Simulation summary

At the LDA level, Ga₈CuMg₂ (space group Cmmm, orthorhombic) shows a D(E) averaged from about 0.4 eV below to about 0.4 eV above EF of 0.365 states/eV per atom.
At the LDA level, a neutral V_La center in Ni₂LaSi₂ (space group P4/nmm, tetragonal) (30-atom supercell, referenced to the pure elements) (remark: doubtful: it includes the strain energy of another functional's geometry) shows a formation energy E_f of 5.06 eV.
According to HSE06, AlMn (space group Pm3̄m, cubic) has a D(E) averaged from about 0.4 eV below to about 0.4 eV above EF of 0.331 states/eV per atom, a spin polarization near the Fermi level of -55.62 % and a largest single-site spin moment (m_max) of 3.915 μ_B. When AlMn (τ, P4/mmm) is measured, the ordered moment is 1.94 μB (for Mn).
At the MS-PBEl level, the (110) cubic BiRb₃ surface (6.3-Å-thick slab) (remark: doubtful: the gap is so narrow that the bands may be crossed or inverted) shows a calculated minimum vertical band gap of 0.153 eV.
According to r2SCAN, the (112̄0) TlMgCsCl₆ surface (space group P312, trigonal) (13.3-Å-thick slab) has an EA of 5.23 eV.
At the PBEsol level, the (10-11) surface of Pt2B (space group P63/mmc) (4.9 Å film) (remark: doubtful) shows a D(E) averaged from about 0.2 eV below to about 0.2 eV above EF of 0.456 states/eV per atom.
At the HSE06 level, CsO₄Br (space group I4₁/amd, tetragonal) shows a calculated minimum vertical band gap of 5.835 eV.
According to rev-vdW-DF2, a Rb_Ba center in BaSbSe₂F (space group P2₁/c, monoclinic) (1-in-8 replacement) has a calculated width of the largest electronic gap close to EF of 1.139 eV and a calculated E_gap (HOMO-LUMO) of 0.000 eV.
At the PBEsol level, Ni₂TiZrGe₂ (space group R3m, rhombohedral) shows a lowest optical phonon frequency at Γ (imaginary shown as negative) of 133.3 1/cm.
At the WC level, Ni₃Co₅Ru₂ (space group P3m1, trigonal) shows a D(E) averaged from about 0.4 eV below to about 0.4 eV above EF of 1.210 states/eV per atom, a spin polarization near the Fermi level of -30.33 % and a largest single-site spin moment (m_max) of 1.746 μ_B.
According to PBEsol, WCs₂OCl₅ (space group I4mm, tetragonal) has an average volume per atom of 28.4 Å³ per atom.
According to HSE06+D3, a two-dimensional structure of Mg₂SeI₂ (space group P3̄m1, trigonal) (2 layers thick) has an average nearest-neighbour interatomic distance of 2.816 Å, a height difference Δz between the highest and lowest atoms of 16.81 Å and an average spacing between adjacent layers of 10.31 Å.